Calculated properties

At the PBE0@PBE level, a neutral Se antisite on the S site (SeS) in In3GaSe3S in P3m1, No. 156 (cell size N_atoms = 32) shows a calculated widest band gap in the vicinity of the Fermi level of 1.853 eV and a calculated energy gap between occupied and unoccupied states of 1.853 eV. According to DFT-LDA, a neutral vacant P site (VP) in a sheet of AsPTe3 (relative to the pure elements, supercell of 30 atoms) (remark: doubtful) has a formation energy E_f of 1.60 eV.